Computed values

second intermediate in the aqueous cleavage of the Ge-Ge bond of Ge(GeH3)(OH)2-GeH3 (a cluster model of germanium) by F⁻, 2 further explicit waters, etchant at 1 mol/L, associative path; at this point: with the bond broken and a new group on the center by B3LYP-D4/C-PCM → Ge–Ge(leaving group) distance 4.178 Å, interatomic distance between Ge and F in the new bond 1.807 Å, bond angle between the newly attached and departing groups 98 degrees
bare Ta(110) slab, surface Ta atom (bonded to 10 Ta, and to F and 3 C of the adsorbate; 0.1 Å above the adsorbate-free surface's top heavy atom) beside reacted hexafluorobutadiene (split into 4 × F (on Ta) and C4F2 (on Ta)), coverage 0.81 per nm² by r2SCAN ΔSCF on r2SCAN+rVV10 geometries (remark: its lab check passed, but had no case like this; other products may be lower) → Ta 4f7/2 BE (vs. E_F, one-point calibration to experiment) 22.57 eV, Ta 4f7/2 binding energy shift relative to the substrate peak 1.00 eV, Ta 4f7/2 initial-state shift vs. the substrate line 1.03 eV, final-state component of the Ta 4f7/2 CLS (referenced to the substrate line) -0.03 eV
tungsten (W) (space group Im-3m), free-standing (110) slab, 4.94 nm thick,, 22 atomic layers by PBEsol + non-self-consistent spin-orbit coupling on rescaled r2SCAN geometries → DOS at E_F 0.477 states/(eV atom)
the reaction Mo(C6H6)2* → Mo(cyclo[CCHCHCHCHCH])(C6H6)* + H* on Mo/Si-terminated tetragonal MoSi2(110) by r2SCAN+rVV10//rev-vdW-DF2 (remark: the same calculation in rev-vdW-DF2 missed its lab check) → activation energy (E_a) relative to the adsorbed reactant state 0.45 eV, apparent activation barrier, referenced to the gas-phase reactant -0.53 eV
an adatom of Al on free-standing monolayer GeSe (puckered) by rev-vdW-DF2 → favoured charge state q for E_F in the middle of the gap 1 e
SiCl2N(CH3)2 on the Ni/Si-terminated NiSi(010) surface (b < a < c setting) by rev-vdW-DF2 → net Bader charge of the adsorbate -0.33 e, work-function difference between the surface with and without the adsorbate, one adsorbate per 1.16 nm² -0.33 eV, upper end of the adsorbate's harmonic vibrational spectrum 3030 cm-1
bare rutile TiO2(110), C atom (in C5HF6O2; bonded to O and 2 C; one of 2 alike) of reacted hexafluoroacetylacetone (enol) (split into C5HF6O2 (on Ti) and H (on O)), coverage 0.87 per nm² by r2SCAN ΔSCF on r2SCAN+rVV10 geometries (remark: its lab check passed, but had no case like this; other products may be lower) → C 1s BE (vs. E_vac of the adsorbate-free surface, one-point calibration to experiment) 293.20 eV
β-Si3N4(10-10) surface with 4.5 NH2 groups and 4.5 NH groups per nm², etch step (*N)SiF3 + HCl(g) → *NH + SiClF3(g) (HCl breaking the last Si-N back bond; once the site has reacted with 2 HF; the site also has a dative bond to *NH2), 1.32 nm² cell by r2SCAN+rVV10 (remark: not checked against measurements) → ΣE(isolated products) − ΣE(isolated reactants) 0.13 eV